Q: What does DFT (PBEsol) give for a sodium dopant on a silver site in Ag2SrGeS4 (space group I222, no. 23) (1 out of 8)?
A: The substitution energy is -1.59 eV.